DFT results

Sr2Ir3Sb in R-3m, (0001) facet by r2SCAN -> work function 2.2 eV
Ta2CN in P63/mmc, (10-10) surface by r2SCAN -> work function 4.4 eV
HoScMg in Pnma, (013) facet by PBEsol -> work function 3.5 eV
ZrTa4N6 in P6_322, (10-12) facet by r2SCAN -> work function 3.3 eV
YThB5 in P2_1/c, (100) facet by r2SCAN -> work function 4.6 eV
SrCu2Be in R-3m, (10-14) surface by r2SCAN -> work function 3.0 eV
Sc6O5 in C2/m, (10-1) facet by r2SCAN -> work function 2.5 eV
CaRhIr in P4_122, (110) facet by r2SCAN -> work function 3.4 eV